## TiN(111) with a complete O monolayer at the would-be N positions and 1/3 ML of H bound to O, surface Ti atom (bonded to 3 O, and to O and N of the adsorbate; 0.8 Å above the adsorbate-free surface's top heavy atom) beside intact adsorbed NO, coverage 1.08 per nm²
r2SCAN ΔSCF on r2SCAN+rVV10 geometries results
remark: its lab check passed, but had no case like this; an idealized termination; a bond of the surface opens
Ti 2p3/2 binding energy shift relative to the substrate peak: 1.34 eV
initial-state component of the Ti 2p3/2 binding energy shift with respect to the substrate line: 0.61 eV
final-state component of the Ti 2p3/2 CLS (referenced to the substrate line): 0.73 eV

## clean C54 TiSi2(001) surface, surface Ti atom (bonded to H and 8 Si, and to Si of the adsorbate; 0.1 Å above the adsorbate-free surface's top heavy atom) beside intact adsorbed SiH2Cl2, coverage 0.64 per nm²
r2SCAN ΔSCF on r2SCAN+rVV10 geometries results
remark: its lab check passed, but had no case like this; the thin slab distorts; the surface is metastable, as it has a lower form; at best metastable, as a reacted form is lower
Ti 2p3/2 binding energy shift relative to the substrate peak: 0.56 eV
initial-state component of the Ti 2p3/2 binding energy shift with respect to the substrate line: 0.82 eV
final-state component of the Ti 2p3/2 CLS (referenced to the substrate line): -0.26 eV

## chlorinated rutile TiO2(110), with 2.6 terminal Cl and 2.6 bridging Cl per nm², surface Ti atom (bonded to 6 O; 2.3 Å below the surface's top heavy atom)
PBEsol ΔSCF on r2SCAN+rVV10 geometries results
remark: its lab check passed, but had no case like this; the substrate's Ti line converged slowly; less sure for a transition metal in a compound
Ti 2p3/2 binding energy shift relative to the substrate peak: -0.38 eV